1. primitive tetragonal YRh4B4: r2SCAN meta-GGA (remark: without LO-TO splitting) maximum zone-center phonon frequency (no LO-TO splitting) 752 1/cm
2. La5AgPb3 [#193]: r2SCAN meta-GGA (remark: has imaginary modes; without LO-TO splitting) maximum zone-center phonon frequency (no LO-TO splitting) 116 1/cm
3. wurtzite MgTe: r²SCAN+rVV10 (remark: without LO-TO splitting) maximum zone-center phonon frequency (no LO-TO splitting) 268 1/cm
4. Sr3MgGe2O8 [#15]: r2SCAN meta-GGA (remark: without LO-TO splitting) maximum zone-center phonon frequency (no LO-TO splitting) 857 1/cm
5. β-Li2SnO3: r2SCAN meta-GGA (remark: without LO-TO splitting) maximum zone-center phonon frequency (no LO-TO splitting) 645 1/cm
6. Pt2TiS6 [#12]: r²SCAN+rVV10 (remark: has imaginary modes; without LO-TO splitting) maximum zone-center phonon frequency (no LO-TO splitting) 359 1/cm
7. K2La(NO3)5·2H2O [#43]: r2SCAN meta-GGA (remark: without LO-TO splitting) maximum zone-center phonon frequency (no LO-TO splitting) 3597 1/cm
8. Mg2CrTi3S8 [#166]: r2SCAN meta-GGA (remark: has imaginary modes; without LO-TO splitting) maximum zone-center phonon frequency (no LO-TO splitting) 387 1/cm
9. Na2Ca(SO4)2 [#15]: r2SCAN meta-GGA (remark: without LO-TO splitting) maximum zone-center phonon frequency (no LO-TO splitting) 1165 1/cm
10. ZnIrAsO6 [P-31c]: r2SCAN meta-GGA (remark: without LO-TO splitting) maximum zone-center phonon frequency (no LO-TO splitting) 710 1/cm
11. BaHfF6 [#166]: r2SCAN meta-GGA (remark: has imaginary modes; without LO-TO splitting) maximum zone-center phonon frequency (no LO-TO splitting) 608 1/cm
12. BaNd2ZnS5 [#140]: r2SCAN meta-GGA (remark: without LO-TO splitting) maximum zone-center phonon frequency (no LO-TO splitting) 383 1/cm
13. CrP [#62]: r2SCAN meta-GGA (remark: without LO-TO splitting) maximum zone-center phonon frequency (no LO-TO splitting) 389 1/cm
14. Ag2MgScF7 [Imm2]: r2SCAN meta-GGA (remark: without LO-TO splitting) maximum zone-center phonon frequency (no LO-TO splitting) 550 1/cm
15. Cu3AsSe4 [I-42m]: r2SCAN meta-GGA (remark: without LO-TO splitting) maximum zone-center phonon frequency (no LO-TO splitting) 228 1/cm
16. Sr2CuRuO6 [#12]: r2SCAN meta-GGA (remark: without LO-TO splitting) maximum zone-center phonon frequency (no LO-TO splitting) 667 1/cm